With r²SCAN, we obtain for amorphous Co61Fe27B12 (remark: a learned potential made the glass) a density of 8.216 g/cm³, a mean coordination of 12.3, a mean bond length of 2.471 Å and a formation energy of 0.0465 eV/atom.

Calculations on glassy (Al2O3)0.587(ZrO2)0.413 with r2SCAN+rVV10 (remark: a learned potential made the glass) yield a density of 3.955 g/cm³, a Young's modulus of 153 GPa, a mean coordination of the cations of 5.12, a mean bond length of 1.919 Å and a formation energy of -3.34 eV/atom.